When NTi₂ (space group No. 59) (fixed Mo₂N cell) is calculated with PBEsol, the electronic DOS in a window of about ±0.2 eV centered on the Fermi energy is 0.887 states/eV per atom, the isotropically averaged Drude plasma energy is 3.775 eV and the orientationally averaged ρλ figure of merit is 9.902 10⁻¹⁶ Ω m².